Calculations on Ti3NbC2 (No. 166) with r²SCAN yield an incompressibility of 159 GPa.
With a search for surface states (r²SCAN), we obtain for CaY2O4 (No. 227) a calculated energy depth to which empty surface states extend into the bandgap of 0.56 eV, a calculated intrusion of filled surface bands into the bulk gap of 0.45 eV and a calculated total in-gap energy width of surface states of 1.01 eV.